Task: estimate the r2SCAN on r2SCAN+rVV10 geometries result for a surface Hf atom (bonded to 6 O, and to Cl of the adsorbate; 3.1 Å below the adsorbate-free surface's top heavy atom) beside intact adsorbed SiCl4 on a-HfO2 (6.7 OH/nm²) (at a coverage of 0.84/nm²) (remark: one small patch, and a learned potential made the glass; at best metastable, as a reacted form is lower).
Answer: atoms-in-molecules (AIM) charge on Hf in the ground state 2.65 e and Bader charge on Hf in the core-hole state, including the charge of the hole 2.78 e